crystal	space group	system	method	result
C	Fd-3m	Se on C's site, charge +1, spin 1/2, about Cs symmetry, nucleus: C with 4 C at 1.54 to 1.57 Å, 2.93 Å from the atom with the most spin	HSE06 hybrid DFT	A_iso(¹³C) 34.9 MHz; dipolar ¹³C hyperfine coupling constant T (A∥ = a_iso + 2T) 0.97 MHz; N↑ − N↓ in the atom's Voronoi cell 0.011 electrons; N_s↑ − N_s↓ in the atom's PAW sphere 0.005 electrons; integrated p spin density inside the atomic PAW sphere 0.004 electrons
4H-silicon carbide	-	complex formed by a magnesium-for-silicon substitution and a boron-for-silicon substitution, 4H polytype, charge -2, spin 1/2, on the quasi-cubic site of Si and the quasi-cubic site of Si, about C1 symmetry, nucleus: C with 1 B at 1.67 Å, 2 Si at 1.87 to 1.88 Å and 1 Mg at 2.20 Å, with the most spin	PBEsol on HSE06 geometries	A_iso(¹³C) 39.7 MHz; dipolar ¹³C hyperfine coupling constant T (A∥ = a_iso + 2T) 43.6 MHz; N↑ − N↓ in the atom's Voronoi cell 0.465 electrons